{"formula": "Zr3Ni4", "sg": "R-3", "xc": "r2SCAN", "colour CIELAB (L*)": 78, "colour CIELAB (a*)": -2, "colour CIELAB (b*)": 0.00, "colour CIELAB (C*)": 2}
{"formula": "Pd4PtBi2", "sg": "C2/m", "xc": "r2SCAN", "volume [Å³ per atom]": 18}
{"formula": "Na2YHgF8", "sg": "P-1", "xc": "HSE06", "calculated least direct gap [eV]": 2.23, "calculated band gap with spin-orbit coupling [eV]": 2.10}
{"formula": "Ca2Pd6B", "sg": "Fm-3m", "xc": "r2SCAN", "volume [Å³ per atom]": 16}